crystal, symmetry, case, functional, remark, result
Hf5Ge3, P63/mcm, at 8 GPa, GGA-PBEsol, -, mean atomic volume 18 A^3/atom
BaLuAuS2Te, Cmcm, -, WC, doubtful: it includes the strain energy of another functional's geometry, formation energy per atom -1.5 eV/atom
NbW4Mo, C2/m, -, GGA-PBEsol, -, Debye characteristic temperature from elastic data 393.3 K
RhPdAs, P-62m, uniaxial [0001] strain of +2%, PET-OMAD-S (machine-learned potential), -, mean atomic volume 15 A^3/atom
Ba2MnNbO6, Fm-3m, no spin, r²SCAN+rVV10, -, density of electronic states g(E) within roughly 0.4 eV on either side of the Fermi level 0.618 states/eV per atom
BaSrLiRuO6, F-43m, -, MACE-MPA-0 (machine-learned potential), without LO-TO splitting, highest-frequency Γ mode without LO–TO splitting 683 1/cm
BaMg2Au2, I4/mmm, -, WC, -, density of electronic states g(E) within roughly 0.2 eV on either side of the Fermi level 0.466 states/eV per atom
Lu4PdPtAl2, Pmm2, -, PET-OMat-S (machine-learned potential), -, "GH 25.54 GPa; Hill-averaged Young's modulus 69.15 GPa; polycrystalline Poisson's ratio ν (Hill average) 0.354; longitudinal wave speed cL in a polycrystal 3.366 km/s; speed of sound (shear waves, polycrystal) 1.601 km/s; Debye characteristic temperature from elastic data 191.4 K"
Pd4CuIn5, P3m1, ε_biax = +1% in the (0001) plane, PET-MAD-S 1.6 (machine-learned potential), -, E_strain 0.629 meV/atom; half-trace of the in-plane stress tensor (compression negative) 0.533 GPa
CdMnGe, P4/nmm, lattice parameters set to CdMnSi values, HSE06 hybrid DFT, -, density of electronic states g(E) within roughly 0.4 eV on either side of the Fermi level 0.246 states/eV per atom
YIrAgAl5, C2/m, uniaxial [010] strain of -2%, GGA-PBEsol, -, calculated band gap Eg 0.0 eV
Rb2ScSbS4, P2/m, -, SevenNet-0 (machine-learned potential), -, formation energy per atom -1.2 eV/atom
BaAgAl2, R-3m, -, HSE06 hybrid DFT, -, lowest optical phonon frequency at Γ (imaginary shown as negative) 63.72 1/cm
CaPdGa, P2_1/c, ε_biax = +3% in the (100) plane, rev-vdW-DF2, -, density of electronic states g(E) within roughly 0.4 eV on either side of the Fermi level 0.421 states/eV per atom
NiPtCuAl5, P4mm, -, PET-OMat-S (machine-learned potential), -, formation energy per atom -0.4 eV/atom
LuF3, Pmmn, -, DFT-LDA, -, calculated band gap Eg 6.1 eV